{"formula": "Zr-substituted HfO2 with the tetragonal P42/nmc structure and an Zr cation fraction of 75%", "case": "0 GPa, Zr24Hf8O64 quasirandom supercell, single configuration", "xc": "DFT-LDA", "smallest of the three pseudocubic lattice parameters [angstrom]": 5.024, "intermediate edge length of the pseudocubic cell [angstrom]": 5.024, "longest pseudocubic lattice parameter [angstrom]": 5.109}
{"formula": "monoclinic (P21/c) HfO2 with Gd on 12.5% of the cation sites and compensating vacancies on 3.12% of the O sites", "case": "clamped to the polar phase's (001) plane at +2% biaxial strain, in its own lowest orientation, one quasi-random Hf28Gd4O62 cell", "xc": "DFT (PBEsol)", "remark": "not checked against measurements", "smallest of the three pseudocubic lattice parameters [angstrom]": 5.161, "intermediate edge length of the pseudocubic cell [angstrom]": 5.165, "longest pseudocubic lattice parameter [angstrom]": 5.355}
{"formula": "Ti-substituted HfO2 with the tetragonal P42/nmc structure and an Ti cation fraction of 12.5%", "case": "coherent with the (111) plane of the polar phase at 0% biaxial strain, in its own most stable orientation, one SQS supercell (Hf28Ti4O64)", "xc": "r2SCAN+rVV10", "remark": "not checked against measurements; the tetragonal cell is distorted, and is tetragonal only on average", "smallest of the three pseudocubic lattice parameters [angstrom]": 5.027, "intermediate edge length of the pseudocubic cell [angstrom]": 5.057, "longest pseudocubic lattice parameter [angstrom]": 5.211}
{"formula": "Sn-doped orthorhombic Pbcn HfO2 with 12.5% of cation sites doped", "case": "0 GPa, Hf28Sn4O64 quasirandom supercell, single configuration", "xc": "DFT (r2SCAN)", "remark": "not checked against measurements", "smallest of the three pseudocubic lattice parameters [angstrom]": 4.893, "intermediate edge length of the pseudocubic cell [angstrom]": 5.219, "longest pseudocubic lattice parameter [angstrom]": 5.735}
{"formula": "vacancy-compensated Ca-doped Hf0.5Zr0.5O2 (monoclinic, P21/c) with 3.12% Ca on cation sites and 1.56% vacancies on O sites", "case": "coherent with the (111) plane of the polar phase at +3% biaxial strain, in its own most stable orientation, one SQS supercell (Zr16Hf15CaO63)", "xc": "DFT-LDA", "remark": "not checked against measurements", "smallest of the three pseudocubic lattice parameters [angstrom]": 4.938, "intermediate edge length of the pseudocubic cell [angstrom]": 5.095, "longest pseudocubic lattice parameter [angstrom]": 5.308}
{"formula": "Hf0.75Zr0.25O2 in the tetragonal P42/nmc structure with Ba replacing 3.12% of the cations, charge-balanced by vacancies on 1.56% of the O sites", "case": "0 GPa, Hf23Zr8BaO63 quasirandom supercell, single configuration", "xc": "r2SCAN+rVV10", "remark": "not checked against measurements; the tetragonal cell is distorted, and is tetragonal only on average", "smallest of the three pseudocubic lattice parameters [angstrom]": 5.093, "intermediate edge length of the pseudocubic cell [angstrom]": 5.114, "longest pseudocubic lattice parameter [angstrom]": 5.134}
{"formula": "monoclinic HfO2 (P21/c) alloyed with In and Nb at 6.25% and 6.25% of the metal sites, respectively", "case": "0 GPa, Hf28In2Nb2O64 quasirandom supercell, single configuration", "xc": "DFT (r2SCAN)", "remark": "not checked against measurements", "smallest of the three pseudocubic lattice parameters [angstrom]": 5.111, "intermediate edge length of the pseudocubic cell [angstrom]": 5.178, "longest pseudocubic lattice parameter [angstrom]": 5.295}
{"formula": "vacancy-compensated Gd-doped ZrO2 (monoclinic, P21/c) with 12.5% Gd on cation sites and 3.12% vacancies on O sites", "case": "coherent with the (001) plane of the polar phase at 0% biaxial strain, in its own most stable orientation, one SQS supercell (Zr28Gd4O62)", "xc": "DFT-LDA", "remark": "not checked against measurements", "smallest of the three pseudocubic lattice parameters [angstrom]": 5.064, "intermediate edge length of the pseudocubic cell [angstrom]": 5.228, "longest pseudocubic lattice parameter [angstrom]": 5.281}
{"formula": "Ge-substituted ZrO2 with the tetragonal P42/nmc structure and an Ge cation fraction of 25%", "case": "0 GPa, Zr24Ge8O64 quasirandom supercell, single configuration", "xc": "hybrid DFT (HSE06)", "remark": "not checked against measurements; the tetragonal cell is distorted, and is tetragonal only on average", "smallest of the three pseudocubic lattice parameters [angstrom]": 5.010, "intermediate edge length of the pseudocubic cell [angstrom]": 5.030, "longest pseudocubic lattice parameter [angstrom]": 5.293}
{"formula": "vacancy-compensated La-doped Hf0.5Zr0.5O2 (monoclinic, P21/c) with 12.5% La on cation sites and 3.12% vacancies on O sites", "case": "coherent with the (001) plane of the polar phase at 0% biaxial strain, in its own most stable orientation, one SQS supercell (Hf14Zr14La4O62)", "xc": "r2SCAN+rVV10", "remark": "not checked against measurements", "smallest of the three pseudocubic lattice parameters [angstrom]": 5.112, "intermediate edge length of the pseudocubic cell [angstrom]": 5.287, "longest pseudocubic lattice parameter [angstrom]": 5.340}
{"formula": "antipolar orthorhombic (Pbca) Hf0.5Zr0.5O2 with Ce on 6.25% of the cation sites", "case": "clamped to the polar phase's (111) plane at -1% biaxial strain, in its own lowest orientation, one quasi-random Hf15Zr15Ce2O64 cell", "xc": "DFT (PBEsol)", "remark": "not checked against measurements", "smallest of the three pseudocubic lattice parameters [angstrom]": 5.028, "intermediate edge length of the pseudocubic cell [angstrom]": 5.065, "longest pseudocubic lattice parameter [angstrom]": 5.230}
{"formula": "polar o-ZrO2 with 6.25% of the cations replaced by Ti", "case": "coherent with the (001) plane of the polar phase at -3% biaxial strain, in its own most stable orientation, one SQS supercell (Zr30Ti2O64)", "xc": "DFT (r2SCAN)", "remark": "not checked against measurements", "smallest of the three pseudocubic lattice parameters [angstrom]": 4.901, "intermediate edge length of the pseudocubic cell [angstrom]": 5.129, "longest pseudocubic lattice parameter [angstrom]": 5.334}
{"formula": "m-phase Hf0.25Zr0.75O2 (P21/c) with a germanium content of 3.12% of all cations", "case": "0 GPa, Zr24Hf7GeO64 quasirandom supercell, single configuration", "xc": "DFT (r2SCAN)", "remark": "not checked against measurements", "smallest of the three pseudocubic lattice parameters [angstrom]": 5.138, "intermediate edge length of the pseudocubic cell [angstrom]": 5.186, "longest pseudocubic lattice parameter [angstrom]": 5.341}
{"formula": "ZrO2 in the antipolar Pbca structure with a cation-site Ge doping level of 6.25%", "case": "coherent with the (001) plane of the polar phase at +3% biaxial strain, in its own most stable orientation, one SQS supercell (Zr30Ge2O64)", "xc": "DFT-LDA", "remark": "not checked against measurements", "smallest of the three pseudocubic lattice parameters [angstrom]": 4.840, "intermediate edge length of the pseudocubic cell [angstrom]": 5.148, "longest pseudocubic lattice parameter [angstrom]": 5.385}
{"formula": "monoclinic (P21/c) HfO2 with Ge on 18.8% of the cation sites", "case": "stress-free, one quasi-random Hf26Ge6O64 cell", "xc": "DFT (PBEsol)", "remark": "not checked against measurements; the monoclinic phase is strongly distorted", "smallest of the three pseudocubic lattice parameters [angstrom]": 5.053, "intermediate edge length of the pseudocubic cell [angstrom]": 5.056, "longest pseudocubic lattice parameter [angstrom]": 5.329}
{"formula": "vacancy-compensated Y-doped ZrO2 (monoclinic, P21/c) with 6.25% Y on cation sites and 1.56% vacancies on O sites", "case": "coherent with the (001) plane of the polar phase at +3% biaxial strain, in its own most stable orientation, one SQS supercell (Zr30Y2O63)", "xc": "DFT (r2SCAN)", "remark": "not checked against measurements", "smallest of the three pseudocubic lattice parameters [angstrom]": 5.154, "intermediate edge length of the pseudocubic cell [angstrom]": 5.240, "longest pseudocubic lattice parameter [angstrom]": 5.454}